DFT results

According to ωB97X-V, the activated complex of the gas-phase reaction in which SiH2Cl2 silylates MoCl5 to yield Mo(SiHCl2)Cl4 and HCl (doublet reaction channel) has a forming H–Cl bond length of 1.58 Å and a Mayer bond order of the forming H-Cl bond of 0.38.